DFT results

| crystal | symmetry | method | theoretical onset–gap separation (E_onset − E_gap) [eV] | energy at which direct absorption first reaches 10 per micrometre [eV] | direct optical absorption coefficient α at λ = 589 nm [per μm] | theoretical maximum power conversion efficiency of a 0.5 μm thick solar cell from direct absorption [%] |
|---|---|---|---|---|---|---|
| AgAtCl₂ | C2/m, #12 | r²SCAN+rVV10 shifted to the HSE06 gap | 0.19 | 2.96 | 3.2 | 24.8 |
| Li₂PbPuSe₄ | P2/m, #10 | r²SCAN shifted to the HSE06 gap | 0.18 | 1.56 | 11 | 6.4 |